Formula  Symmetry  System  Functional  Theoretical smallest valence-to-conduction band gap at the same k-point [eV]  measured
chalcopyrite ZnSiP2  I-42d  -  HSE  2.007  smallest direct gap 3.03 eV (80 K, thermoreflection)
InAl3P2As2  Cm  -  DSH  2.760  -
Zr2CN4  #164  -  HSE  3.392  -
K2NaInF6  I4/m  -  HSE  7.691  -
SnHfCd2O6  #146  (0001) in-plane biaxial strain of -3%  LC-ωPBE  9.288  -
GaAuHf  #216  (001) biaxial strain, ε∥ = +3%, ε⊥ = 0  r²SCAN  1.027  -
TeSe2  #12  [001] axis strained uniaxially by -1%  r2SCAN+D3(BJ)  0.888  -
KLi2Sb  R3m  -  HSE  1.022  -